Simulation summary

Formula, System, Method, Remark, Result
ZB gallium arsenide, "complex formed by substitutional S on the As site and substitutional C on the As site, charge 0, atom: C with 4 Ga at 2.02 to 2.06 Å, part of the defect", r2SCAN, -, Bader charge of C (ground state) -1.24 e
amorphous SiO₂ surface at a coverage of 4.1 F atoms per nm², "C atom (in CF2; bonded to 2 F, and to O and Si of the surface) of reacted CF2 (inserted into a surface Si-O bond), coverage = 0.69/nm2", r2SCAN on r2SCAN+rVV10 geometries, "one small patch, and a learned potential made the glass; the surface is metastable, as it has a lower form; other products may be lower", "Bader charge of C (ground state) 1.20 e; Bader charge of C (with the core hole, counting its charge) 0.55 e; adsorbate's gain of Bader electrons with the core hole (which overstates the charge transfer) 0.82"
"Si(100)-(2×1), with one NH2 and one H on each dimer, and every NH2 on the same side of the row", "C atom (in CH2O2; bonded to H and 2 O, and to Si of the surface) of reacted HCOOH (inserted into a surface Si-Si bond), coverage 0.85 per nm²", r2SCAN on r2SCAN+rVV10 geometries, other products may be lower, "Bader charge of C (ground state) 0.54 e; Bader charge of C (with the core hole, counting its charge) -0.24 e; adsorbate's gain of Bader electrons with the core hole (which overstates the charge transfer) 0.39"
monoclinic ZrO₂(001) hydroxylated to 7.5 bridged OH groups/nm², "C atom (in C3H9Si; bonded to 3 H and Si; one of 3 alike) of reacted SiMe3Cl (split into C3H9Si (on O) and Cl (on Zr)), coverage = 0.93/nm2", r2SCAN on r2SCAN+rVV10 geometries, other products may be lower, "Bader charge of C (ground state) -0.75 e; Bader charge of C (with the core hole, counting its charge) -1.41 e; adsorbate's gain of Bader electrons with the core hole (which overstates the charge transfer) 0.11; range of the initial-state C 1s shifts over the like atoms (highest less lowest) 0.32 eV"
bare β-Si3N4(0001), "C atom (bonded to H and 2 C; C-C 1.36 to 1.42 Å; one of 2 alike) of intact adsorbed HfCp(NMe2)3, coverage 0.67 per nm²", r2SCAN on r2SCAN+rVV10 geometries, "the surface is metastable, as it has a lower form; partly dissociated, with a bond stretched by over 18%; at best metastable, as a reacted form is lower", "Bader charge of C (ground state) -0.08 e; Bader charge of C (with the core hole, counting its charge) -1.26 e; adsorbate's gain of Bader electrons with the core hole (which overstates the charge transfer) 0.23; range of the initial-state C 1s shifts over the like atoms (highest less lowest) 0.34 eV"
Ta(110) (clean surface), "C atom (in C5H5; bonded to H and 2 C, and to 2 Ta of the surface; one of 4 alike) of the adsorbed product of the step RuCp2 → Ru(C5H5)* + C5H5*, coverage = 0.81/nm2", r2SCAN on r2SCAN+rVV10 geometries, the product may have lower forms, "Bader charge of C (ground state) -0.41 e; Bader charge of C (with the core hole, counting its charge) -1.18 e; adsorbate's gain of Bader electrons with the core hole (which overstates the charge transfer) 0.80; range of the initial-state C 1s shifts over the like atoms (highest less lowest) 0.27 eV"
Ti(0001) (clean surface), "C atom (in C5HF4O2; bonded to 2 F and C; one of 2 alike) of reacted hexafluoroacetylacetone (enol) (split into C5HF4O2 (on Ti), 2 × F (on Ti) and H (on Ti)), coverage = 0.84/nm2", r2SCAN on r2SCAN+rVV10 geometries, other products may be lower, "Bader charge of C (ground state) 1.05 e; Bader charge of C (with the core hole, counting its charge) 0.21 e; adsorbate's gain of Bader electrons with the core hole (which overstates the charge transfer) 0.69; range of the initial-state C 1s shifts over the like atoms (highest less lowest) 0.18 eV"
Cu(111) (clean surface), "C atom (in C8H24N4Ta; bonded to 3 H and N; one of 8 alike) of the adsorbed product of the step Ta(NMe2)5 → Ta(NMe2)4* + NMe2*, coverage = 1.14/nm2", r2SCAN on r2SCAN+rVV10 geometries, the product may have lower forms; the hole is probably overscreened in this small cell, "Bader charge of C (with the core hole, counting its charge) -0.78 e; adsorbate's gain of Bader electrons with the core hole (which overstates the charge transfer) 0.63"